Computed values

The C–Ti complex (CO–TiHf) in HfO₂ (hafnium oxide) [Pca2₁, orthorhombic] (charge -1, spin 1/2, on the O site with 3 Hf at a mean 2.10 Å, about C1 symmetry, nucleus: O with 2 Hf at 2.02 to 2.12 Å and 1 Ti at 2.10 Å, 2.66 Å from the atom with the most spin) was studied in r2SCAN on HSE06 geometries (remark: this charge is never the stable one; the electron may be partly the host's own), where its CQ(¹⁷O) equals 1.74 MHz and its spin density integrated over the atom's Voronoi cell equals 0.039 electrons.